With rVV10, we obtain for CO2 (space group P42/mnm) (at 1 gigapascals) (remark: doubtful: two programs disagree under rVV10) a directionally averaged hole effective mass (harmonic mean) of 2.700 mₑ.